Relaxed structures from a DFT study of these cases:
- Cu on In's site with added H near the interface of amorphous HfO2 on amorphous In2O3
- Cu on In's site near the interface of amorphous HfO2 on amorphous In2O3

They can include metastable forms and reference structures, such as a clean host or a free molecule. Learned potentials proposed many of the starting structures, and made any amorphous part.

A periodic cell (CuHf40In51O158, charge +1, net moment 1 μB), relaxed in r2SCAN:
250
Lattice="11 0 0 0 11 0 0 0 26.2338" pbc="T T T"
O 10.899 9.508 0.034
Hf 7.715 8.179 0.234
Hf 5.463 5.564 0.256
O 9.521 7.194 0.302
O 5.847 9.51 0.257
O 10.957 4.58 0.427
In 9.84 0.245 0.624
O 1.084 0.854 0.558
O 3.795 6.538 0.571
O 7.747 0.872 0.737
In 1.738 5.734 0.72
O 2.712 3.711 0.989
O 2.805 9.714 1.135
In 5.742 0.382 1.386
In 0.767 2.903 1.372
In 4.337 8.349 1.484
O 3.793 1.309 1.593
O 6.437 7.298 1.682
O 8.65 9.361 1.713
O 9.915 1.994 1.879
In 10.687 8.386 1.937
In 7.947 2.88 2.008
O 5.547 4.673 2.033
O 1.476 7.343 2.159
In 2.142 0.183 2.468
O 6.113 2.071 2.63
In 4.201 3.116 2.677
O 1.024 4.832 2.884
O 8.261 4.746 2.977
O 0.19 10.251 3.096
O 5.617 10.207 3.23
O 1.376 1.994 3.272
In 6.515 5.937 3.396
In 7.442 9.163 3.364
O 4.222 7.558 3.468
In 10.139 5.373 3.593
In 2.348 6.507 3.845
O 9.996 7.493 3.773
In 10.303 1.439 3.899
O 8.262 1.998 4.081
O 3.506 4.53 4.171
O 7.123 7.548 4.543
O 2.67 10.584 4.518
In 6.343 0.968 4.556
O 4.353 1.995 4.641
In 1.58 3.639 4.636
O 10.436 3.458 4.747
In 4.216 9.072 4.936
O 7.855 10.419 4.983
In 0.781 9.63 5.061
O 6.406 4.968 5.346
O 2.23 8.093 5.382
In 8.305 3.576 5.501
O 1.293 5.613 5.579
O 10.7 0.511 5.704
O 9.196 5.512 5.653
In 8.947 7.551 5.677
In 4.775 3.709 5.806
In 3.201 0.893 6.143
O 6.699 2.377 6.221
O 5.076 10.677 6.22
O 1.839 2.588 6.423
O 10.341 8.937 6.493
In 8.974 10.608 6.685
O 4.62 7.916 6.75
In 10.75 4.963 6.973
In 6.055 6.334 6.984
In 2.628 6.736 7.055
O 4.2 5.209 7.236
O 7.516 7.91 7.203
O 9.615 3.148 7.431
In 0.324 1.645 7.517
O 4.206 2.357 7.473
O 1.885 10.921 7.619
In 6.014 1.415 7.908
In 5.703 9.367 7.966
O 1.539 5.024 8.15
O 7.416 10.802 8.172
O 10.075 6.487 8.251
O 10.138 0.169 8.392
In 2.959 3.629 8.547
O 7.25 5.229 8.539
O 1.68 7.693 8.638
In 0.398 9.318 8.558
O 4.715 0.031 9.059
In 8.28 7.218 9.065
In 8.625 3.529 9.34
O 1.473 2.208 9.359
O 6.05 7.853 9.352
In 2.648 0.408 9.617
O 6.619 2.487 9.599
In 0.626 6.052 9.715
O 9.588 8.916 9.66
In 8.708 10.873 9.998
O 10.335 4.402 10.064
In 5.989 4.674 10.12
O 4.037 4.208 10.194
O 1.346 10.021 10.414
O 9.285 1.874 10.65
In 5.541 0.86 10.895
O 3.292 7.324 10.908
O 6.522 9.918 11.005
In 0.308 2.876 11.109
O 8.12 7.21 11.12
Cu 5.917 8.155 11.153
O 3.57 1.213 11.352
O 7.618 4.36 11.421
O 1.6 4.701 11.525
O 5.581 6.294 11.522
O 0.468 7.144 11.464
In 9.731 8.299 11.792
In 1.955 8.66 11.845
In 3.584 5.404 11.929
O 9.016 10.29 12.025
O 6.786 1.173 12.449
In 8.254 2.674 12.469
In 7.5 6.087 12.729
O 0.929 1.588 12.767
O 10.194 3.687 12.911
In 0.144 5.523 12.936
O 5.978 8.431 13
In 3.001 2.299 13.07
O 4.491 3.751 13.101
In 7.162 10.211 13.193
O 0.285 9.061 13.27
O 9.451 6.861 13.445
O 3.253 9.118 13.408
In 10.34 10.893 13.517
O 3.672 6.221 13.932
O 9.26 1.577 14.039
O 1.635 3.895 14.191
O 7.234 3.401 14.271
O 6.424 5.985 14.493
O 3.675 1.002 14.572
Hf 0.138 2.632 14.59
Hf 4.545 8.02 14.578
O 8.88 9.411 14.606
In 2.262 10.405 14.724
Hf 5.441 4.154 14.846
O 0.686 6.327 14.818
O 6.911 0.285 15.114
Hf 10.431 7.963 15.148
O 0.538 0.529 15.175
Hf 2.429 5.481 15.473
O 6.3 8.441 15.54
Hf 7.98 2.107 15.681
O 9.698 3.557 15.708
O 1.228 8.814 15.683
O 3.611 3.833 15.893
O 3.875 9.699 16.015
Hf 4.936 0.57 16.184
O 9.077 6.433 16.181
O 5.917 2.513 16.297
O 3.458 7.139 16.258
Hf 7.083 6.798 16.424
Hf 8.066 9.952 16.474
O 9.192 0.691 16.609
O 0.954 2.469 16.586
O 5.742 5.247 16.709
O 9.918 8.994 16.917
Hf 9.366 4.708 17.298
Hf 2.385 8.525 17.31
Hf 0.153 0.81 17.41
O 1.837 5.055 17.373
O 8.066 3.158 17.533
O 6.293 10.732 17.475
O 3.635 1.091 17.597
Hf 2.614 3.112 17.643
O 7.498 8.322 17.688
O 1.413 10.324 17.944
Hf 6.285 3.929 18.061
O 0.813 7.446 18.093
O 7.646 5.585 18.277
O 4.439 3.363 18.562
O 10.65 4.463 18.75
O 8.568 10.222 18.823
O 1.521 1.658 18.945
Hf 10.177 8.601 18.942
O 10.092 1.56 19.021
Hf 6.598 9.647 19.119
O 3.224 9.01 19.166
Hf 1.281 5.81 19.334
Hf 2.942 0.118 19.388
O 5.829 7.849 19.5
O 2.159 3.871 19.623
O 3.214 6.224 19.626
O 9.069 7.249 19.859
O 4.983 10.721 19.898
Hf 0.254 2.933 20.12
O 6.138 4.468 20.107
Hf 7.155 6.408 20.232
O 10.576 9.97 20.346
Hf 8.972 0.557 20.41
Hf 4.111 3.651 20.528
O 7.232 1.788 20.568
O 0.495 7.501 20.579
Hf 4.043 7.653 20.573
O 3.676 1.682 20.793
O 7.215 10.235 21.048
O 0.322 4.94 21.15
O 2.001 10.705 21.228
O 9.61 2.476 21.323
O 8.463 5.136 21.28
Hf 5.653 0.762 21.524
O 5.488 6.617 21.59
Hf 7.483 3.474 21.817
Hf 9.918 6.547 21.835
Hf 0.897 9.101 21.81
O 1.117 2.469 21.975
O 3.223 4.706 21.975
O 7.831 7.581 21.986
O 5.404 2.837 22.138
O 2.788 8.023 22.109
O 9.315 0.132 22.374
O 10.029 8.529 22.663
O 4.292 10.914 22.73
Hf 2.518 1.068 22.811
Hf 8.057 9.558 22.889
Hf 1.338 4.457 22.999
O 6.51 4.755 23.216
O 0.635 6.462 23.192
Hf 10.263 1.773 23.265
Hf 6.569 6.771 23.419
O 6.808 0.296 23.513
O 8.244 2.748 23.49
Hf 4.471 4.393 23.603
O 6.185 8.805 23.651
O 0.844 0.559 23.775
O 3.032 2.813 23.809
O 9.179 6.286 23.898
O 1.173 9.004 23.888
O 10.78 3.649 23.989
O 4.649 6.399 24.123
Hf 2.651 7.287 24.092
O 2.53 5.22 24.46
Hf 5.056 10.296 24.543
Hf 10.472 7.868 24.719
O 8.592 9.027 24.817
O 3.164 0.437 24.863
O 3.543 8.917 24.946
O 9.4 1.106 25.007
Hf 7.467 1.751 25.086
In 9.409 4.72 25.296
O 4.978 3.892 25.512
O 6.929 6.556 25.481
O 5.509 1.141 25.569
O 1.252 7.298 25.633
Hf 1.81 10.116 25.576
In 3.562 2.258 25.872
O 7.887 3.547 26.151

A periodic cell (CuHf40In51O158, charge +1, net moment 1 μB), relaxed in r2SCAN:
250
Lattice="11 0 0 0 11 0 0 0 26.2338" pbc="T T T"
O 10.884 9.501 0.019
Hf 7.727 8.153 0.208
Hf 5.582 5.479 0.312
O 9.528 7.158 0.26
O 5.84 9.474 0.272
O 0.001 4.58 0.424
In 9.848 0.251 0.617
O 1.081 0.838 0.578
In 1.814 5.706 0.559
O 3.9 6.451 0.552
O 7.745 0.881 0.744
O 2.736 3.686 1
O 2.794 9.676 1.122
In 5.747 0.351 1.398
In 0.782 2.916 1.421
In 4.325 8.3 1.416
O 3.798 1.274 1.605
O 6.532 7.201 1.663
O 8.665 9.34 1.684
O 9.925 1.99 1.893
In 10.721 8.333 1.895
In 7.952 2.861 2.05
O 5.614 4.596 2.087
O 1.5 7.244 2.081
In 2.141 0.149 2.464
O 6.125 2.02 2.656
In 4.213 3.067 2.7
O 1.044 4.762 2.923
O 8.298 4.697 3.094
O 0.216 10.181 3.09
O 1.39 1.954 3.3
In 7.469 9.146 3.333
O 5.637 10.178 3.252
In 6.541 5.916 3.421
O 4.272 7.517 3.403
In 10.195 5.345 3.663
O 9.995 7.458 3.735
In 2.392 6.436 3.77
In 10.317 1.405 3.91
O 8.28 1.953 4.104
O 3.532 4.506 4.182
O 7.106 7.556 4.545
O 2.692 10.556 4.528
In 6.369 0.935 4.581
O 4.373 1.975 4.659
In 1.597 3.604 4.671
O 10.446 3.412 4.772
In 4.261 9.047 4.879
O 7.886 10.366 4.981
In 0.808 9.57 5.053
O 2.275 8.032 5.27
O 6.462 4.959 5.369
In 8.354 3.577 5.504
O 1.294 5.575 5.598
In 8.933 7.548 5.623
O 10.727 0.457 5.706
In 4.827 3.689 5.811
O 9.286 5.526 5.77
In 3.226 0.86 6.155
O 6.737 2.371 6.23
O 5.106 10.661 6.22
O 1.868 2.571 6.454
O 10.347 8.876 6.488
O 4.655 7.91 6.714
In 8.992 10.561 6.685
In 6.088 6.327 6.993
In 2.677 6.708 6.965
In 10.827 4.954 7.103
O 4.251 5.197 7.221
O 7.576 7.865 7.232
In 0.335 1.63 7.51
O 4.242 2.336 7.464
O 9.649 3.147 7.45
O 1.898 10.921 7.636
In 6.046 1.405 7.915
In 5.684 9.359 7.982
O 1.643 5.031 8.19
O 7.427 10.779 8.174
O 10.146 0.163 8.384
O 1.613 7.708 8.41
In 3.002 3.574 8.558
O 7.268 5.245 8.563
O 10.149 6.314 8.596
In 0.402 9.332 8.565
O 4.713 0.029 9.06
In 8.261 7.226 9.132
In 8.626 3.568 9.336
O 1.467 2.195 9.364
O 6.022 7.856 9.384
In 2.635 0.376 9.643
O 6.641 2.477 9.604
O 9.567 8.922 9.635
O 10.382 4.525 9.936
In 1.132 6.136 9.878
In 8.717 10.903 9.978
In 5.989 4.695 10.139
O 4.054 4.174 10.213
O 1.368 9.946 10.425
O 9.331 1.931 10.621
In 5.52 0.865 10.897
O 2.915 7.026 10.897
O 6.481 9.917 11.042
In 0.304 2.91 11.081
O 8.07 7.274 11.169
Cu 5.911 8.154 11.204
O 3.548 1.2 11.359
O 7.674 4.387 11.37
O 0.32 7.112 11.502
O 1.596 4.606 11.562
O 5.613 6.281 11.572
In 9.695 8.335 11.805
In 1.942 8.549 11.867
In 3.623 5.415 11.974
O 9.013 10.342 11.992
O 6.797 1.186 12.417
In 8.233 2.698 12.448
In 7.524 6.078 12.75
O 0.895 1.61 12.758
O 10.166 3.708 12.852
In 0.106 5.537 12.944
In 2.958 2.319 13.054
O 4.47 3.732 13.089
O 5.957 8.452 13.065
In 7.154 10.234 13.19
O 0.253 9.097 13.27
O 3.217 9.038 13.437
O 9.424 6.895 13.492
In 10.349 10.954 13.469
O 9.228 1.614 14.019
O 3.881 6.106 14.084
O 7.163 3.451 14.213
O 1.584 3.932 14.218
O 3.628 1.016 14.552
Hf 0.104 2.657 14.594
O 6.57 6.012 14.57
O 8.82 9.456 14.582
Hf 4.549 8.044 14.655
In 2.242 10.406 14.703
Hf 5.381 4.268 14.832
O 0.729 6.414 14.756
O 6.86 0.342 15.104
Hf 10.416 8.018 15.122
O 0.515 0.558 15.158
Hf 2.405 5.511 15.502
Hf 7.924 2.186 15.637
O 9.657 3.636 15.653
O 6.268 8.465 15.681
O 1.208 8.845 15.669
O 3.572 3.854 15.908
O 3.863 9.738 15.997
Hf 4.896 0.61 16.165
O 9.149 6.512 16.248
O 5.878 2.582 16.278
O 3.38 7.189 16.283
Hf 7.116 6.831 16.465
Hf 8.048 10.042 16.453
O 9.137 0.788 16.579
O 0.879 2.491 16.596
O 5.688 5.334 16.726
O 9.971 9.227 16.856
Hf 9.368 4.734 17.291
Hf 2.289 8.548 17.33
Hf 0.1 0.807 17.391
O 1.764 5.08 17.368
O 8.031 3.213 17.494
O 6.236 10.72 17.454
O 3.627 1.149 17.597
Hf 2.565 3.135 17.645
O 7.729 8.366 17.735
O 1.461 10.401 17.884
Hf 6.237 3.971 18.028
O 0.695 7.494 18.093
O 7.634 5.61 18.26
O 4.392 3.419 18.556
O 10.611 4.474 18.773
Hf 9.964 8.618 18.83
O 8.499 10.348 18.798
O 1.491 1.686 18.939
O 10.07 1.578 19.025
Hf 6.571 9.677 19.108
O 3.178 9.051 19.155
Hf 1.217 5.843 19.348
Hf 2.914 0.155 19.364
O 5.821 7.848 19.377
O 2.123 3.903 19.631
O 3.156 6.268 19.582
O 9.037 7.22 19.885
O 4.957 10.724 19.9
Hf 0.23 2.946 20.127
O 6.113 4.474 20.094
Hf 7.13 6.41 20.219
O 10.511 9.923 20.251
Hf 8.943 0.594 20.411
Hf 4.08 3.671 20.525
Hf 4.021 7.69 20.5
O 7.202 1.8 20.58
O 0.481 7.448 20.605
O 3.661 1.702 20.779
O 7.189 10.24 21.045
O 0.284 4.926 21.176
O 1.935 10.75 21.204
O 9.579 2.49 21.334
O 8.428 5.137 21.276
Hf 5.621 0.776 21.523
O 5.47 6.671 21.516
Hf 0.85 9.105 21.73
Hf 7.449 3.488 21.825
Hf 9.897 6.536 21.828
O 1.091 2.477 21.985
O 3.193 4.723 21.986
O 7.802 7.589 21.993
O 2.776 8.071 22.036
O 5.37 2.849 22.146
O 9.324 0.127 22.364
O 10.013 8.528 22.632
O 4.263 10.927 22.73
Hf 2.475 1.068 22.817
Hf 8.048 9.563 22.877
Hf 1.317 4.454 23.014
O 6.462 4.785 23.192
O 0.658 6.474 23.19
Hf 10.235 1.79 23.274
Hf 6.486 6.805 23.38
O 6.791 0.32 23.516
O 8.209 2.775 23.507
Hf 4.442 4.395 23.612
O 6.169 8.834 23.645
O 0.817 0.602 23.814
O 3 2.819 23.818
O 1.161 9.044 23.82
O 9.225 6.281 23.893
O 10.757 3.659 24.004
O 4.566 6.431 23.984
Hf 2.63 7.314 24
O 2.494 5.232 24.51
Hf 5.039 10.31 24.534
Hf 10.479 7.877 24.675
O 8.596 9.023 24.797
O 3.147 0.429 24.869
O 3.535 8.911 24.915
O 9.369 1.125 25.014
Hf 7.443 1.774 25.1
In 9.418 4.754 25.335
O 6.897 6.566 25.424
O 4.989 3.879 25.505
O 5.498 1.128 25.59
O 1.287 7.38 25.602
Hf 1.796 10.085 25.563
In 3.55 2.238 25.88
O 7.855 3.603 26.195

A periodic cell (CuHf40In51O158, charge +2), relaxed in r2SCAN:
250
Lattice="11 0 0 0 11 0 0 0 26.2338" pbc="T T T"
O 10.89 9.513 0.031
Hf 7.713 8.182 0.228
Hf 5.501 5.542 0.285
O 9.515 7.19 0.288
O 5.842 9.507 0.262
O 10.964 4.586 0.424
In 9.836 0.258 0.617
O 1.082 0.851 0.57
O 3.827 6.516 0.565
O 7.74 0.891 0.736
In 1.757 5.729 0.665
O 2.717 3.709 0.995
O 2.8 9.698 1.142
In 5.744 0.378 1.392
In 0.769 2.914 1.392
In 4.342 8.337 1.462
O 3.792 1.302 1.597
O 6.473 7.275 1.685
O 8.658 9.376 1.696
O 9.918 2 1.883
In 10.693 8.382 1.927
In 7.944 2.87 2.016
O 5.564 4.661 2.062
O 1.466 7.306 2.142
In 2.146 0.177 2.472
O 6.111 2.062 2.64
In 4.203 3.103 2.686
O 1.01 4.8 2.893
O 8.236 4.692 3.106
O 0.202 10.234 3.107
O 5.641 10.197 3.243
O 1.377 1.982 3.29
In 6.478 5.953 3.432
O 4.246 7.531 3.447
In 7.473 9.154 3.355
In 10.146 5.383 3.607
O 9.943 7.496 3.748
In 2.363 6.484 3.819
In 10.31 1.425 3.903
O 8.269 1.948 4.071
O 3.506 4.518 4.176
O 2.7 10.57 4.519
In 6.361 0.944 4.562
In 1.574 3.633 4.647
O 7.09 7.572 4.561
O 4.374 1.983 4.651
O 10.425 3.447 4.773
In 4.253 9.055 4.918
O 7.874 10.38 5.007
In 0.805 9.622 5.065
O 2.248 8.077 5.348
In 8.282 3.605 5.414
O 6.398 4.982 5.387
O 1.274 5.617 5.563
O 10.712 0.497 5.713
O 9.196 5.531 5.674
In 8.914 7.564 5.674
In 4.788 3.693 5.811
In 3.235 0.879 6.14
O 6.736 2.368 6.221
O 5.119 10.667 6.234
O 1.882 2.589 6.43
O 10.355 8.908 6.498
O 4.617 7.903 6.742
In 8.991 10.588 6.695
In 10.738 4.981 6.976
In 2.628 6.726 7.019
In 6.035 6.313 7.062
O 4.181 5.189 7.227
O 7.508 7.908 7.237
In 0.343 1.65 7.497
O 4.242 2.338 7.494
O 9.678 3.144 7.469
O 1.908 10.914 7.597
In 6.053 1.379 7.897
In 5.704 9.322 7.982
O 1.528 5.024 8.132
O 10.032 6.459 8.333
O 7.457 10.764 8.25
O 10.196 0.126 8.384
In 2.961 3.631 8.51
In 0.426 9.284 8.534
O 7.277 5.202 8.587
O 1.714 7.685 8.619
O 4.733 10.992 9.04
In 8.229 7.217 9.118
O 1.481 2.215 9.346
In 8.716 3.574 9.34
O 6.006 7.729 9.325
In 2.656 0.415 9.575
O 6.658 2.422 9.611
In 0.671 6.07 9.708
O 9.607 8.866 9.696
In 8.827 10.916 9.991
O 4.019 4.288 10.147
In 6.011 4.476 10.109
O 10.397 4.449 10.155
O 1.368 10.016 10.387
O 9.374 1.886 10.63
In 5.507 0.764 10.885
In 0.366 2.877 11.115
O 7.802 7.493 11.237
O 3.813 7.587 11.184
Cu 5.788 7.908 11.244
O 6.179 9.745 11.199
O 3.564 1.238 11.307
O 7.743 4.323 11.352
O 1.7 4.756 11.532
O 0.595 7.195 11.454
O 5.728 6.052 11.58
In 9.783 8.304 11.781
In 2.101 8.682 11.77
In 3.662 5.482 11.923
O 8.961 10.258 12
O 6.862 1.056 12.333
In 8.284 2.611 12.427
In 7.613 5.971 12.726
O 0.975 1.615 12.774
O 10.216 3.691 12.906
In 0.242 5.505 12.924
In 3.016 2.317 13.04
O 4.499 3.755 13.064
O 5.942 8.223 13.149
In 7.101 10.096 13.187
O 9.507 6.804 13.3
O 0.257 9.062 13.269
O 3.2 9.184 13.455
In 10.267 10.849 13.553
O 9.265 1.571 14.018
O 3.773 6.171 14.014
O 7.17 3.275 14.174
O 1.612 3.939 14.198
O 6.648 5.828 14.525
O 3.679 1.028 14.559
Hf 0.132 2.639 14.576
Hf 4.397 8.054 14.645
O 8.838 9.36 14.59
In 2.225 10.476 14.744
Hf 5.434 4.149 14.821
O 0.717 6.373 14.798
O 6.895 0.256 15.075
Hf 10.459 7.976 15.149
O 0.493 0.547 15.175
Hf 2.425 5.465 15.5
O 6.239 8.386 15.454
Hf 7.961 2.113 15.654
O 9.661 3.552 15.677
O 1.204 8.865 15.696
O 3.599 3.818 15.889
O 3.838 9.729 16.049
Hf 4.917 0.6 16.185
O 9.112 6.431 16.153
O 5.904 2.529 16.272
O 3.383 7.162 16.292
Hf 7.1 6.754 16.375
Hf 8.064 9.98 16.463
O 9.176 0.703 16.593
O 0.937 2.487 16.578
O 5.692 5.275 16.691
O 9.889 8.985 16.91
Hf 9.365 4.706 17.282
Hf 2.341 8.561 17.346
Hf 0.127 0.843 17.42
O 1.817 5.052 17.378
O 8.036 3.176 17.503
O 6.296 10.781 17.457
O 3.601 1.103 17.588
O 7.392 8.357 17.584
Hf 2.599 3.114 17.654
Hf 6.261 3.957 18.041
O 1.347 10.335 17.983
O 0.793 7.451 18.088
O 7.64 5.608 18.229
O 4.429 3.367 18.56
O 10.634 4.473 18.747
O 8.553 10.209 18.805
O 1.5 1.681 18.946
Hf 10.186 8.63 18.948
O 10.062 1.583 19.016
Hf 6.572 9.679 19.105
O 3.209 9.046 19.174
Hf 1.265 5.821 19.339
Hf 2.925 0.147 19.407
O 5.823 7.881 19.487
O 2.15 3.888 19.628
O 3.196 6.253 19.612
O 9.033 7.295 19.822
O 4.974 10.757 19.886
Hf 0.235 2.953 20.129
O 6.131 4.493 20.082
Hf 7.144 6.43 20.22
Hf 8.954 0.568 20.412
O 10.552 10.001 20.361
Hf 4.104 3.673 20.529
O 7.22 1.808 20.569
O 0.467 7.525 20.57
Hf 4.035 7.672 20.565
O 3.66 1.704 20.794
O 7.205 10.253 21.034
O 0.308 4.959 21.146
O 1.982 10.731 21.23
O 9.594 2.49 21.323
O 8.456 5.157 21.256
Hf 5.643 0.785 21.527
O 5.481 6.634 21.562
Hf 7.476 3.496 21.813
Hf 9.9 6.569 21.836
Hf 0.883 9.124 21.813
O 1.104 2.492 21.977
O 3.211 4.725 21.977
O 7.822 7.591 21.98
O 5.393 2.86 22.128
O 2.774 8.05 22.09
O 9.291 0.155 22.377
O 10.017 8.548 22.661
O 4.277 10.934 22.728
Hf 2.501 1.087 22.821
Hf 8.044 9.576 22.887
Hf 1.326 4.475 23.001
O 6.495 4.778 23.203
O 0.634 6.485 23.18
Hf 10.247 1.793 23.268
Hf 6.541 6.793 23.407
O 6.792 0.319 23.508
O 8.226 2.776 23.493
Hf 4.459 4.409 23.607
O 6.171 8.828 23.635
O 0.824 0.582 23.774
O 3.023 2.83 23.815
O 9.186 6.297 23.89
O 1.166 9.028 23.88
O 10.766 3.671 23.986
O 4.617 6.424 24.068
Hf 2.642 7.307 24.07
O 2.51 5.237 24.476
Hf 5.044 10.313 24.537
Hf 10.467 7.884 24.712
O 8.583 9.037 24.81
O 3.15 0.445 24.866
O 3.539 8.925 24.943
O 9.383 1.133 25.01
Hf 7.451 1.777 25.089
In 9.407 4.742 25.305
O 4.981 3.9 25.509
O 6.909 6.574 25.463
O 5.5 1.146 25.575
O 1.257 7.329 25.625
Hf 1.806 10.115 25.589
In 3.558 2.262 25.876
O 7.869 3.584 26.17

A periodic cell (CuHf40In51O158, charge +3, net moment 1 μB), relaxed in r2SCAN:
250
Lattice="11 0 0 0 11 0 0 0 26.2338" pbc="T T T"
O 10.883 9.479 0.044
Hf 7.713 8.152 0.224
Hf 5.58 5.477 0.339
O 9.516 7.168 0.313
O 5.844 9.481 0.272
O 10.984 4.545 0.457
In 1.842 5.628 0.527
In 9.791 0.207 0.601
O 1.087 0.778 0.567
O 3.89 6.445 0.591
O 7.73 0.879 0.716
O 2.717 3.646 0.991
O 2.735 9.56 1.215
In 0.765 2.8 1.266
In 5.768 0.343 1.405
In 4.396 8.297 1.45
O 3.804 1.241 1.599
O 6.495 7.222 1.683
O 8.638 9.376 1.695
O 9.91 1.952 1.853
In 10.65 8.393 1.937
In 7.952 2.879 2.031
O 5.594 4.605 2.114
O 1.472 7.232 2.123
In 2.157 0.158 2.481
O 6.134 2.021 2.642
In 4.212 3.051 2.699
O 1.092 5.098 2.868
O 8.28 4.757 2.976
O 0.229 10.215 3.1
O 1.402 2.05 3.214
O 5.656 10.168 3.251
In 6.542 5.931 3.447
In 7.499 9.15 3.389
O 4.278 7.547 3.454
In 10.139 5.414 3.586
O 9.972 7.525 3.757
In 10.331 1.453 3.875
In 2.471 6.495 3.893
O 8.296 2.02 4.089
O 3.526 4.507 4.17
O 2.708 10.59 4.513
In 6.38 0.956 4.569
O 4.389 1.989 4.646
O 10.486 3.501 4.629
In 1.602 3.663 4.631
O 7.143 7.555 4.583
In 4.284 9.086 4.926
O 7.902 10.427 4.984
In 0.825 9.645 5.082
O 6.447 4.962 5.381
O 2.279 8.096 5.357
In 8.342 3.587 5.511
O 1.331 5.617 5.59
O 10.722 0.526 5.677
O 9.247 5.522 5.657
In 8.955 7.553 5.727
In 4.816 3.694 5.817
In 3.247 0.887 6.144
O 6.745 2.363 6.226
O 5.135 10.681 6.219
O 1.879 2.59 6.393
O 10.363 8.941 6.487
O 4.649 7.914 6.744
In 8.998 10.62 6.689
In 10.789 5.007 7.004
In 6.068 6.317 7.035
In 2.676 6.747 7.06
O 4.226 5.198 7.226
O 7.516 7.909 7.264
O 9.665 3.166 7.384
In 0.367 1.653 7.484
O 4.242 2.347 7.475
O 1.905 10.905 7.568
In 6.048 1.374 7.889
In 5.724 9.318 8.019
O 1.585 5.038 8.147
O 7.456 10.768 8.232
O 10.089 6.524 8.279
O 10.194 0.17 8.359
In 2.986 3.623 8.536
In 0.412 9.282 8.532
O 7.294 5.21 8.551
O 1.729 7.704 8.627
O 4.723 10.998 9.01
In 8.273 7.203 9.12
O 1.499 2.202 9.326
In 8.685 3.541 9.313
O 5.971 7.741 9.389
In 2.648 0.384 9.565
O 6.658 2.449 9.579
In 0.695 6.071 9.715
O 9.61 8.918 9.659
O 10.416 4.404 10.012
In 8.832 10.914 9.982
In 6.021 4.562 10.103
O 4.047 4.232 10.177
O 1.341 10.018 10.385
O 9.36 1.883 10.619
In 5.523 0.791 10.845
In 0.354 2.886 11.086
O 3.579 7.458 11.148
O 6.214 9.765 11.114
O 8.035 7.326 11.176
Cu 5.723 7.979 11.234
O 3.568 1.174 11.295
O 7.735 4.32 11.332
O 1.674 4.744 11.509
O 0.529 7.168 11.457
O 5.698 6.103 11.595
In 9.768 8.306 11.766
In 2.01 8.677 11.801
In 3.653 5.436 11.94
O 8.928 10.259 12.008
O 6.819 1.09 12.345
In 8.255 2.62 12.411
In 7.617 5.984 12.698
O 0.991 1.663 12.759
O 10.191 3.701 12.872
In 0.233 5.504 12.926
In 3.027 2.259 13.002
O 4.468 3.715 13.063
O 5.865 8.295 13.104
In 7.044 10.119 13.133
O 0.236 9.083 13.258
O 9.514 6.814 13.394
O 3.134 9.096 13.5
In 10.181 10.819 13.614
O 9.234 1.589 14.005
O 3.925 6.072 14.116
O 7.134 3.312 14.172
O 1.558 4.002 14.214
Hf 0.121 2.653 14.544
O 6.714 5.861 14.542
O 3.642 0.996 14.557
O 8.77 9.345 14.598
O 0.788 6.45 14.747
Hf 4.43 8.037 14.668
In 2.166 10.449 14.718
Hf 5.391 4.208 14.801
O 6.839 0.268 15.075
Hf 10.375 7.876 15.096
O 0.467 0.575 15.156
Hf 2.422 5.467 15.511
Hf 7.928 2.15 15.629
O 9.646 3.546 15.676
O 6.157 8.366 15.677
O 1.01 8.936 15.759
O 3.581 3.807 15.9
O 3.752 9.751 16.058
Hf 4.874 0.604 16.171
O 9.145 6.404 16.169
O 5.877 2.537 16.276
O 3.274 7.212 16.268
Hf 7.098 6.742 16.374
Hf 7.999 10.027 16.43
O 9.149 0.698 16.568
O 0.93 2.507 16.57
O 5.663 5.299 16.692
O 9.828 8.944 16.922
Hf 9.362 4.688 17.293
Hf 2.273 8.604 17.332
Hf 0.098 0.889 17.418
O 1.806 5.069 17.39
O 8.014 3.173 17.498
O 6.242 10.701 17.454
O 3.593 1.11 17.609
O 7.705 8.344 17.62
Hf 2.586 3.131 17.657
Hf 6.238 3.962 18.026
O 1.269 10.364 18.012
O 0.751 7.471 18.118
O 7.633 5.604 18.229
O 4.416 3.376 18.569
O 10.631 4.481 18.766
O 8.55 10.279 18.829
O 10.048 1.614 19.024
O 1.491 1.708 18.951
Hf 10.153 8.63 18.994
O 3.178 9.079 19.133
Hf 6.596 9.691 19.133
Hf 1.258 5.841 19.349
O 5.86 7.86 19.342
Hf 2.911 0.169 19.403
O 2.151 3.911 19.647
O 3.183 6.295 19.619
O 9.032 7.287 19.877
O 4.971 10.701 19.929
Hf 0.233 2.97 20.139
O 6.123 4.489 20.09
Hf 7.144 6.417 20.218
Hf 8.954 0.589 20.434
O 10.526 10 20.399
Hf 4.098 3.669 20.536
Hf 4.038 7.739 20.505
O 7.211 1.802 20.589
O 0.453 7.535 20.591
O 3.675 1.696 20.787
O 7.206 10.245 21.063
O 0.301 4.963 21.169
O 1.97 10.746 21.23
O 9.595 2.498 21.342
O 8.456 5.152 21.258
O 5.492 6.723 21.501
Hf 5.641 0.777 21.551
Hf 7.469 3.499 21.818
Hf 0.879 9.136 21.822
Hf 9.899 6.564 21.855
O 1.111 2.503 21.988
O 3.212 4.721 22
O 7.832 7.58 22.019
O 2.788 8.083 22.053
O 5.386 2.853 22.154
O 9.281 0.164 22.405
O 10.023 8.544 22.691
O 4.266 10.935 22.749
Hf 2.485 1.077 22.832
Hf 8.059 9.571 22.905
Hf 1.329 4.467 23.006
O 6.47 4.806 23.169
O 0.683 6.496 23.178
Hf 10.246 1.8 23.278
Hf 6.482 6.819 23.39
O 6.787 0.331 23.522
O 8.221 2.809 23.513
Hf 4.462 4.389 23.617
O 6.175 8.845 23.648
O 0.808 0.577 23.763
O 3.03 2.809 23.834
O 9.256 6.276 23.924
O 1.18 9.024 23.889
O 10.787 3.666 24.018
O 4.564 6.431 23.976
Hf 2.639 7.306 24.025
O 2.497 5.222 24.524
Hf 5.036 10.308 24.544
Hf 10.479 7.866 24.725
O 8.595 9.033 24.833
O 3.131 0.402 24.896
O 9.382 1.161 25.025
O 3.55 8.891 24.962
Hf 7.44 1.782 25.087
In 9.413 4.72 25.332
O 6.887 6.572 25.437
O 4.998 3.888 25.517
O 5.494 1.13 25.586
O 1.286 7.333 25.646
Hf 1.82 10.044 25.622
In 3.592 2.223 25.875
O 7.835 3.608 26.188
